Simulation summary

Task: estimate the rev-vdW-DF2//r2SCAN+rVV10 result for adsorbed H2S on a dried amorphous SiO2 surface having strained, exposed Si atoms and 1.4 free OH groups per nm² (coverage 0.69 per nm², intact) (remark: the same calculation in r2SCAN+rVV10 missed its lab check; one small patch, and a learned potential made the glass; the surface is metastable, as it has a lower form).
Answer: adsorption energy (negative if bound) -0.47 eV